hybrid DFT (HSE06) predicts that an arsenic atom occupying a silicon lattice site next to a zirconium atom occupying a silicon lattice site in quartz (SiO2) in #154 (charge 0, spin 1/2, about C1 symmetry, nucleus: O with 1 Si at 1.63 Å, 1 As at 1.86 Å and 1 Zr at 2.84 Å, 1.86 Å from the atom with the most spin) (remark: this charge is never the stable one) has an isotropic ¹⁷O hyperfine constant A_iso of -124 MHz, an anisotropic ¹⁷O hyperfine coupling constant b (A∥ = a + 2b) of -38.7 MHz, an e²qQ/h for ¹⁷O of -5.78 MHz, a quadrupolar asymmetry parameter η_Q of 0.75, an integrated spin magnetization in the atom's Voronoi volume of 0.225 electrons and a spin-up minus spin-down s occupation in the atom's PAW sphere of 0.015 electrons.

PBEsol on HSE06 geometries gives a silicon atom occupying an aluminum lattice site next to an oxygen monovacancy in θ-Al2O3 in #12 (charge 0, spin 1/2, on the Al site with 4 O at a mean 1.77 Å and the O site with 3 Al at a mean 1.79 Å, about C1 symmetry, nucleus: O with 1 Si at 1.70 Å and 2 Al at 1.88 to 1.94 Å, 4.27 Å from the atom with the most spin) an isotropic ¹⁷O hyperfine constant A_iso of -42.8 MHz, an anisotropic ¹⁷O hyperfine coupling constant b (A∥ = a + 2b) of -4.70 MHz and an integrated spin magnetization in the atom's Voronoi volume of 0.032 electrons.

PBEsol on HSE06 geometries gives a cobalt atom occupying a hafnium lattice site in zircon-type HfSiO4 (charge 0, spin 5/2, about Cs symmetry, nucleus: O with 1 Si at 1.64 Å, 1 Co at 2.12 Å and 1 Hf at 2.22 Å, 2.12 Å from the atom with the most spin) an isotropic ¹⁷O hyperfine constant A_iso of -14.0 MHz, an anisotropic ¹⁷O hyperfine coupling constant b (A∥ = a + 2b) of -2.34 MHz, an e²qQ/h for ¹⁷O of 3.08 MHz and an integrated spin magnetization in the atom's Voronoi volume of 0.128 electrons.

DD-PBE0 on HSE06 geometries gives a manganese atom occupying a titanium lattice site in anatase (TiO2) (charge +1, spin 2, about Cs symmetry, nucleus: O with 3 Ti at 1.92 to 2.00 Å, 4.27 Å from the atom with the most spin, mean of 2 alike) (remark: a lower, rearranged state exists; a state with opposed spins is lower; the ground state is unsure) an isotropic ¹⁷O hyperfine constant A_iso of -1.91 MHz, an anisotropic ¹⁷O hyperfine coupling constant b (A∥ = a + 2b) of -1.84 MHz, an e²qQ/h for ¹⁷O of -1.09 MHz and an integrated spin magnetization in the atom's Voronoi volume of 0.041 electrons.

hybrid DFT (HSE06) predicts that a lanthanum atom occupying a zirconium lattice site next to a scandium atom occupying a hafnium lattice site in Hf1 O4 Zr1 in #7 (polar orthorhombic phase, Hf and Zr in alternate (001) planes, charge -1, spin 1/2, about C1 symmetry, nucleus: O with 1 O at 2.09 Å, 1 Hf at 2.16 Å, 2 Zr at 2.18 to 2.23 Å and 1 Sc at 2.40 Å, 2.09 Å from the atom with the most spin) (remark: this charge is never the stable one) has an isotropic ¹⁷O hyperfine constant A_iso of -76.1 MHz, an anisotropic ¹⁷O hyperfine coupling constant b (A∥ = a + 2b) of -63.5 MHz, an e²qQ/h for ¹⁷O of -6.03 MHz, a quadrupolar asymmetry parameter η_Q of 0.31, an integrated spin magnetization in the atom's Voronoi volume of 0.388 electrons and a spin-up minus spin-down s occupation in the atom's PAW sphere of 0.012 electrons.

PBEsol on HSE06 geometries gives a titanium atom occupying a hafnium lattice site next to an oxygen monovacancy in ferroelectric orthorhombic HfO2 (charge -1, spin 1/2, on the O site with 4 Hf at a mean 2.18 Å, about C1 symmetry, nucleus: O with 1 Ti at 1.99 Å and 2 Hf at 2.06 to 2.10 Å, 1.99 Å from the atom with the most spin) (remark: the electron may be partly the host's own) an isotropic ¹⁷O hyperfine constant A_iso of 3.48 MHz, an anisotropic ¹⁷O hyperfine coupling constant b (A∥ = a + 2b) of -0.79 MHz, an e²qQ/h for ¹⁷O of 1.43 MHz and an integrated spin magnetization in the atom's Voronoi volume of 0.003 electrons.

hybrid DFT (HSE06) predicts that Pd on Mg's site in MgO in Fm-3m (charge +1, spin 1/2, about D4h symmetry, nucleus: O with 5 Mg at 2.05 to 2.11 Å and 1 Pd at 2.21 Å, 2.21 Å from the atom with the most spin, mean of 2 alike) has an isotropic ¹⁷O hyperfine constant A_iso of -73.6 MHz, an anisotropic ¹⁷O hyperfine coupling constant b (A∥ = a + 2b) of -25.4 MHz, an e²qQ/h for ¹⁷O of -2.82 MHz, a quadrupolar asymmetry parameter η_Q of 0.00, an integrated spin magnetization in the atom's Voronoi volume of 0.148 electrons and a spin-up minus spin-down s occupation in the atom's PAW sphere of 0.010 electrons.

r2SCAN on HSE06 geometries predicts that Sn on Ga's site next to a vacancy of Ga in beta-Ga2O3 in C2/m (charge -1, spin 1/2, on the Ga site with 4 O at a mean 1.84 Å and the Ga site with 4 O at a mean 1.84 Å, about Cs symmetry, nucleus: O with 2 Ga at 1.98 to 1.99 Å, with the most spin) (remark: this charge is never the stable one; in a test radical the isotropic part was over 25% off the all-electron value) has an isotropic ¹⁷O hyperfine constant A_iso of -102 MHz and an anisotropic ¹⁷O hyperfine coupling constant b (A∥ = a + 2b) of -131 MHz.

r2SCAN on HSE06 geometries gives a calcium atom occupying an yttrium lattice site next to a fluorine atom occupying an oxygen lattice site in C-type Y2O3 (charge +1, spin 1/2, on the Y site with 6 O at a mean 2.28 Å, about C1 symmetry, nucleus: O with 3 Y at 2.31 to 2.55 Å and 1 Ca at 2.48 Å, with the most spin) (remark: in a test radical the isotropic part was over 25% off the all-electron value) an isotropic ¹⁷O hyperfine constant A_iso of -70.0 MHz and an anisotropic ¹⁷O hyperfine coupling constant b (A∥ = a + 2b) of -94.5 MHz.

r2SCAN on HSE06 geometries predicts that a potassium atom occupying a zinc lattice site in O1 Zn1 (charge 0, spin 1/2, about Cs symmetry, nucleus: O with 4 Zn at 1.93 to 1.99 Å, 2.85 Å from the atom with the most spin, mean of 2 alike) (remark: in a test radical the isotropic part was over 25% off the all-electron value) has an isotropic ¹⁷O hyperfine constant A_iso of -4.64 MHz and an anisotropic ¹⁷O hyperfine coupling constant b (A∥ = a + 2b) of -8.16 MHz.

r2SCAN on HSE06 geometries predicts that a cobalt atom occupying a tin lattice site in rutile SnO2 (charge +1, spin 1, about C2v symmetry, nucleus: O with 1 Co at 1.99 Å and 2 Sn at 2.28 Å, 1.99 Å from the atom with the most spin) (remark: the ground state is unsure; in a test radical the isotropic part was over 25% off the all-electron value) has an isotropic ¹⁷O hyperfine constant A_iso of -37.3 MHz and an anisotropic ¹⁷O hyperfine coupling constant b (A∥ = a + 2b) of -47.3 MHz.

PBEsol on HSE06 geometries predicts that a niobium atom occupying a zirconium lattice site next to an yttrium atom occupying a zirconium lattice site in monoclinic ZrO2 in #14 (charge -1, spin 1/2, about C1 symmetry, nucleus: O with 3 Zr at 2.12 to 2.29 Å and 1 Nb at 2.20 Å, 2.2 Å from the atom with the most spin) has an isotropic ¹⁷O hyperfine constant A_iso of 0.98 MHz, an anisotropic ¹⁷O hyperfine coupling constant b (A∥ = a + 2b) of -3.28 MHz and an integrated spin magnetization in the atom's Voronoi volume of 0.032 electrons.